{"compound": "gaseous P(SMe)3", "system": "name: tris(methanethiolato)phosphine", "method": "binary-encounter-Bethe (BEB) theory on G0W0 levels//ωB97X-D3(BJ)", "remark": "not checked against measurements", "total electron-impact ionization cross section at 10 eV [Å²]": 0.788, "total electron-impact ionization cross section at 12 eV [Å²]": 2.55, "total electron-impact ionization cross section at 15 eV [Å²]": 5.92, "total electron-impact ionization cross section at 20 eV [Å²]": 12.1, "total electron-impact ionization cross section at 30 eV [Å²]": 20.1, "total electron-impact ionization cross section at 50 eV [Å²]": 25.5}
{"compound": "amorphous ternary oxide containing indium and zinc in a mole ratio of 5 to 1", "system": "O atom (bonded to 3 In; 3.73 Å from the defect) at interstitial H (charge -1; as H on metal; nearest metals Zn at 1.7 Å, In at 2.0 Å, Zn at 2.5 Å, Zn at 3.2 Å and In at 3.3 Å)", "method": "HSE06 on r2SCAN geometries", "remark": "such values missed their lab check; a learned potential made the glass; usually not the lowest form at this charge", "oxygen-17 quadrupolar coupling C_Q [MHz]": 4.26}
{"compound": "the reaction WO2Cl2* → WO2Cl* + Cl* on Si-terminated tetragonal WSi2(112) precovered with 12.1 O per nm²", "system": "1.24 nm² cell", "method": "r2SCAN+rVV10//rev-vdW-DF2", "remark": "the same calculation in rev-vdW-DF2 missed its lab check on clean surfaces' barriers; the saddle has no imaginary mode on a rigid slab; the surface itself rearranges; the layer rearranges into a higher form than its reference, and a lower one may exist; may include a further rebuilding of the surface", "E_TS − E(gas-phase reactant) [eV]": -0.66, "difference in gas-referenced transition-state energy between the covered and clean surfaces (covered − clean) [eV]": 1.88}
{"compound": "hexagonal BN", "system": "Mg_B–N_B, at the measured lattice, charge +1, atom: Mg with 4 N at 1.88 to 2.16 Å, part of the defect", "method": "HSE06 ΔSCF on r2SCAN geometries", "remark": "such values missed their lab check, which had only other elements; the frozen core may make Mg's shifts 10 to 20% too large", "Mg 2p core-level binding energy shift relative to substitutional Mg on the B site in charge state -1 [eV]": 2.71}
{"compound": "3C-SiC", "system": "Fe_Si, total magnetic moment 4 μB for q = 0 and 5 μB for q = -1", "method": "HISS", "remark": "such barriers missed their lab check, and real ones can be far lower", "classical electron trapping barrier from configuration-coordinate potential energy curves, defect charge 0 before capture [eV]": 1.28, "Marcus-theory energy barrier to electron capture, initial charge 0 [eV]": 1.42, "Marcus hole-capture barrier, q = -1 [eV]": 0.48}
{"compound": "amorphous Al2O3 with 7.2 OH per nm²", "system": "etch step *Al + *OH + HF(g) → *Al-F + H2O(g) (HF turning OH into H2O), 1.11 nm² cell", "method": "rev-vdW-DF2//r2SCAN+rVV10", "remark": "not checked against measurements; one patch of a glass that a learned potential made; other bonds change too; the surface is metastable, as it has a lower form", "adsorption energy before reaction (negative if bound) [eV]": -0.90, "reaction energy at infinite separation of both reactants and products [eV]": 0.19, "E(adsorbed products) − E(separated reactants) [eV]": -0.61}
{"compound": "CH3O adsorbed on Al-terminated Al3Ta(110) precovered with 10.8 O per nm²", "system": "1.4 nm² cell", "method": "optB88-vdW//rev-vdW-DF2", "remark": "the same calculation in rev-vdW-DF2 missed its lab check on clean surfaces; the surface itself rearranges; the layer rearranges into a lower form than its reference; the layer has a lower arrangement that the search missed", "ΔE_f (vs. CH4(g), H2O(g), H2(g)) [eV]": -1.71, "change in E_ads with respect to the pristine surface (positive = less strongly bound) [eV]": -1.14}
{"compound": "clean (10-10) face of GaN in which one scandium atom occupies the nearest like surface site sharing no bond with the reaction site", "system": "reaction Ga(CH3)3(g) → Ga(CH3)2* + CH3* (dissociative adsorption; Ga(CH3)2 goes to the N atom and CH3 to the Ga atom) at two bonded surface atoms (bare Ga and bare N), 1.32 nm² surface cell", "method": "HSE06-D3(BJ)//r2SCAN+rVV10", "remark": "r2SCAN+rVV10 missed its lab check on barriers", "E_a from the adsorbed state [eV]": 0.08, "E_TS − E(separated reactants) [eV]": -2.12, "reverse barrier [eV]": 0.58}
{"compound": "Nb-doped Pd(100) (one substitutional Nb in the topmost layer)", "method": "rev-vdW-DF2", "remark": "this method missed its lab check on pure metals", "Nb_Pd defect formation energy with chemical potentials from solid Nb and solid Pd [eV]": -1.86, "segregation energy E_seg with respect to the same type of site at a depth of 3.9 Å (negative if this site is favoured) [eV]": 1.01}
{"compound": "O vacancy in amorphous In–W–O with a cation ratio In:W of 14:1", "method": "DD-PBE0", "remark": "a learned potential made the glass; not checked against measurements; only 9 of 24 sites gave a value; in r2SCAN it would probably ionise first at most sites; a larger cell would probably lower r2SCAN's barrier at most sites", "standard deviation among sites of the lowest single-hop migration barrier of the vacancy, charge state 0 [eV]": 0.57}
{"compound": "pristine (0001) facet of β-phase Si3N4", "system": "surface N atom (bonded to 2 Si, and to Si of the adsorbate; 0.3 Å below the adsorbate-free surface's top heavy atom) beside reacted SiH3(NMe2) (split into C2H8NSi (on N and Si) and H (on Si)), coverage 0.67 × 10¹⁴ cm⁻²", "method": "r2SCAN ΔSCF on r2SCAN+rVV10 geometries", "remark": "its lab check passed, but had no case like this; the surface is metastable, as it has a lower form; other products may be lower", "N 1s core ionization energy (relative to the vacuum level of the surface with no adsorbate, calibrated using one experimental peak) [eV]": 403.45, "XPS chemical shift of N 1s from the substrate component [eV]": 0.81, "initial-state N 1s chemical shift referenced to the substrate signal [eV]": 0.64, "final-state component of the N 1s CLS (referenced to the substrate line) [eV]": 0.17}
{"compound": "W2N", "space_group": "No. 141", "system": "freestanding 0.39-nm-thick (001)-oriented thin film, 6-atomic-layer film, top and bottom W-terminated, cut placed 0.14 Å above the next N layer, 300 K, current along whichever in-plane ⟨100⟩ axis conducts more", "method": "PBEsol on rescaled r2SCAN geometries", "remark": "not checked against measurements", "ballistic conductance per unit width G/W [G₀/nm]": 4.60, "ballistic conductance per unit area [×10¹⁵ S/m²]": 0.911, "ballistic conductance per unit area relative to bulk": 0.994, "conductivity relative to bulk at the same constant relaxation time": 1.24}